compound  symmetry  case  measured  theory  elastic constant C44 [GPa]  Poisson's ratio (Hill average)  longitudinal speed of sound in a polycrystal [km/s]  transverse speed of sound in a polycrystal [km/s]  elastic Debye temperature [K]
cubic titanium nitride (TiN)  Fm-3m, cubic  fixed HfN cell  unstrained TiN (B1, Fm-3m): Debye temperature = 636 K (calorimetric, computed per mole of metal atoms, not per mole of all atoms, low-temperature specific heat); unstrained TiN (Fm-3m): longitudinal speed of sound = 9.4 km/s (Brillouin scattering), transverse speed of sound = 5.72 km/s (Brillouin scattering); unstrained TiN (cubic, Fm-3m): C44 = 163 GPa, Poisson's ratio = 0.19  GGA-PBEsol  134.2  0.142  7.372  4.761  691.1